Crystal  Space group  System  Method  Zero phonon line (electron capture at charge 0) [eV]  Relaxation energy (electron capture at charge 0) [eV]  Mean phonon energy (electron capture at charge 0) [meV]  Classical barrier to nonradiative capture (electron capture at charge 0) [eV]  Emission peak if radiative (electron capture at charge 0) [eV]  Emission width at 300 K (electron capture at charge 0) [eV]
CuBSe2  Pna21  Se on B's site  r²SCAN with HSE06 band edges  1.76  0.26  36  2.16  1.50  0.29